Calculated properties

MgZnO₂:W (space group Pmc2₁) with W substituting 12.5% of Mg, [W_Mg] = 2.6×10²¹ cm⁻³ (neutral dopants arranged periodically in an ordered alloy, fixed undoped r2SCAN cell, without spin-orbit interaction) was studied in r2SCAN (remark: not checked against measurements; the host is distorted throughout the cell), where its average energy of the spin-majority W d-derived level within the conduction band, referenced to the valence-band maximum equals 4.88 eV, its minimum energy of the spin-majority W d level in the CB, measured from the valence band maximum equals 4.38 eV, its top of the majority-spin W d level in the conduction band above the valence band edge equals 6.40 eV, its occupation of the W d level in the conduction band in the majority-spin channel equals 0.0 % and its W contribution to the W d level in the conduction band, majority-spin channel equals 52 %.